Formula; Symmetry; Functional; Result
triclinic AuBiTl2Cl6; P1; r²SCAN+rVV10; "Au 5d electron count per atom (filled states) 9.6; VBM-referenced center of mass of the occupied Au 5d partial DOS -2.41 eV; Cl 3p electron count per atom (filled states) 5.4; VBM-referenced center of mass of the occupied Cl 3p partial DOS -2.44 eV"
rhombohedral GdNaTe2; R-3m; r²SCAN+rVV10; "Gd 5d electron count per atom (filled states) 1.9; Gd 4f electron count per atom (filled states) 7.1; VBM-referenced center of mass of the occupied Gd 4f partial DOS -5.09 eV; Te 5s electron count per atom (filled states) 1.7; VBM-referenced center of mass of the occupied Te 5s partial DOS -10.15 eV; Te 5p electron count per atom (filled states) 4.8"